formula & experiment & functional & φ_Bn [eV] \\
\hline
X2 oxyorthosilicate-structured Y2SiO5(001)–Pd(111) interface & - & r2SCAN+rVV10 with HSE06 band edges & 3.97 \\
Cu(111) on ZnO(11−20) (wurtzite structure) & Cu on ZnO: Schottky barrier for electrons 0.45 eV (300 K) & r2SCAN+rVV10 with HSE06 band edges & 0.36 \\